DFT results

We ran LC-ωPBE-D3(BJ)/SMD//B3LYP-D4 on the aqueous cleavage of the Si-Si bond of Si(OH)3-SiH3 (a cluster model of silicon) by OH⁻ with N(CH3)4⁺ (3 further explicit waters, etchant at 1 mol/L, its parts already together, associative path) (remark: this method missed its lab check; the change with temperature is unreliable) and found that its log10 of the Eyring rate per bond in s⁻¹ (80 °C, 1 mol/L of preassociated etchant) is 4.8.
When the aqueous cleavage of the Si-N bond of Si(OPO(OH)2)(OH)2-NHSiH3 (a cluster model of nitride in phosphoric acid) by HF (3 further explicit waters, etchant at 1 mol/L, associative path) is calculated with PBE0-D3(BJ)/SMD//B3LYP-D4 (remark: this method missed its lab check; the change with temperature is unreliable; ωB97M-V's Si-N barriers are far below those from measured etch rates), the log10 of the Eyring rate per bond in s⁻¹ (80 °C, 1 mol/L of etchant) is 7.9.
When the wet-etch step in which aqueous HF2⁻ cleaves the Ge-H bond of the Ge cluster model GeH(GeH3)(OH)-H (3 extra explicit H2O, [etchant] = 1 M, direct route, no adduct) is calculated with PBE0-D3(BJ)/SMD//B3LYP-D4 (remark: this method missed its lab check; the change with temperature is unreliable; ωB97M-V's barriers for Ge and SiGe are far above those from measured etch rates), the log10 of the Eyring rate per bond in s⁻¹ (80 °C, 1 mol/L of etchant) is -5.7.
When H3O⁺-mediated Ta–O bond hydrolysis in TaO(OH)2–OTaO(OH)2 (Ta2O5 cluster model) in aqueous solution (hydrolytic pathway, 1 M etchant, 2 added explicit waters) is calculated with PBE0-D3(BJ)/SMD//B3LYP-D4 (remark: this method missed its lab check; the change with temperature is unreliable; the metal has fewer neighbors than in many solids, so may react far more easily than its film; the metal may hold too few waters; ωB97M-V's barriers on metals are below measured ones; forms with a further bridge, which can be much lower, were left out), the log10 of the Eyring rate per bond in s⁻¹ (80 °C, 1 mol/L of etchant) is 3.6 and the log10 of the Eyring rate per bond in s⁻¹ (160 °C, 1 mol/L of etchant) is 5.1.